| Crystal | Theory | Remark | d(C_ads–Mo_surf), shortest [Å] | d(O_ads–Mo_surf), shortest [Å] | d(Si_ads–Mo_surf), shortest [Å] | d(H_ads–Mo_surf), shortest [Å] | Maximum C–C bond distance in the adsorbate [Å] | Length of the longest C-O bond within the adsorbed species [Å] |
|---|---|---|---|---|---|---|---|---|
| SiH3OC(CH3)(CHC(CH3)(O)) on Mo(111) | rev-vdW-DF2 | a lower, chelated state may have been missed | 2.29 | 2.10 | 2.51 | 1.86 | 1.51 | 1.40 |